Calculated properties

| Formula | Space group | Method | Result |
|---|---|---|---|
| orthorhombic W3Nb | Immm, orthorhombic | DFT-LDA | calculated electronic band gap 0.00 eV |
| monoclinic Sb2STeSe | P2/m, monoclinic | SOGGA11-X | calculated lowest direct bandgap 1.487 eV |